Simulation summary

[revPBE] NiSi2 [P-3m1], (0001) surface, 15.9 Å film: calculated band gap = 0.00 eV
[PBE] Ag (elemental silver) [Fm-3m], (110) surface, 13.2 Å thick: surface energy = 0.85 J/m² [measured: Ag (Fm-3m): mean surface energy = 1.14 J/m² (crystal-vapour)]
[HSE06] MgZnCd4O6 [Cm] (remark: doubtful: it includes the strain energy of another functional's geometry): energy of mixing from MgZn5O6 and MgCd5O6 in the Cm structure = 4.786 meV/atom
[PET-OMat-S (machine-learned potential)] ZrTi2N3 [C2/m]: lowest optical phonon at the zone centre (negative if imaginary) = 142.7 cm⁻¹
[PBEsol] GaVC2 [R3m]: lattice constant a = 3.286 Å, lattice constant c = 15.51 Å, density = 4.970 g/cm³, mean distance to the nearest neighbour = 1.905 Å, shortest distance between two atoms = 1.811 Å
[PBEsol] alpha-cristobalite silicon dioxide (001) surface [P41212], 8.8 Å thick: calculated band gap = 3.58 eV [measured: bulk SiO2 (phase not stated): band gap = 9.0 eV (300 K)]
[RPBE] ferroelectric lithium tantalate (11-20) surface [R3c], 7.7 Å thick: electron affinity = 3.87 eV
[r²SCAN] Ba2YNbO6 (BYNO) [Fm-3m], (110) surface, 11.9 Å thick: surface energy = 1.39 J/m²
[HSE06@PBE] InGaAl2O6 [R3]: calculated band gap = 4.83 eV
[PBE+D3] InGaZnO4 (IGZO) [R3m], cadmium on the gallium site (Cd_Ga), 1 out of 4 (remark: doubtful): net spin moment of the cell = 0.000 μB, largest spin moment on one atom = 0.000 μB
[PBE] Hf2TiN3 [P-3m1], (10-10) surface, 5.4 Å film: density of states within about 0.2 eV of the Fermi level = 0.411 states/eV per atom
[PBEsol] hcp lanthanum (10-10) surface, 15.9 Å thick (remark: doubtful: the k-mesh, or the interpolation on it, may be too coarse): density of states within about 0.2 eV of the Fermi level = 1.740 states/eV per atom